{"compound": "a free-standing (001) film of 6 cation layers cut from monoclinic (P21/c) HfO2", "system": "with 1 HF taken up on each face per 26 Å² cell", "method": "r2SCAN+rVV10", "remark": "not checked against measurements", "interlayer spacing between cation layers 1 and 2 (numbered from the surface, averaged over both faces) [Å]": 2.614, "interlayer spacing between cation layers 2 and 3 (numbered from the surface, averaged over both faces) [Å]": 2.603, "interlayer spacing between cation layers 3 and 4 (numbered from the surface, averaged over both faces) [Å]": 2.605}
{"compound": "vacuum-separated ZrO2 (001) slab containing 6 cation layers and constructed from the monoclinic structure (space group P21/c)", "system": "H2O coverage of 1 per 27 Å² on each side", "method": "r2SCAN+rVV10", "remark": "not checked against measurements", "interlayer spacing between cation layers 1 and 2 (numbered from the surface, averaged over both faces) [Å]": 2.637, "interlayer spacing between cation layers 2 and 3 (numbered from the surface, averaged over both faces) [Å]": 2.628, "interlayer spacing between cation layers 3 and 4 (numbered from the surface, averaged over both faces) [Å]": 2.631}
{"compound": "a free-standing (101) film of 5 cation layers cut from tetragonal (P42/nmc) Hf0.5Zr0.5O2", "system": "indexed on a 3.6 × 3.6 × 5.2 Å cell, Hf and Zr in alternate planes, with 1 × (O replaced by 2 Cl) on each face per 45 Å² cell", "method": "r2SCAN+rVV10", "remark": "not checked against measurements", "interlayer spacing between cation layers 1 and 2 (numbered from the surface, averaged over both faces) [Å]": 2.950, "interlayer spacing between cation layers 2 and 3 (numbered from the surface, averaged over both faces) [Å]": 2.946}